DFT results

Task: estimate the PBE result for the OV⁰ defect in cubic SiC at a strain of (+0.5, +0.5, −2)%.
Answer: ZPL energy 1.281 eV, HR parameter S 0.917 and spontaneous emission lifetime 31.6 ns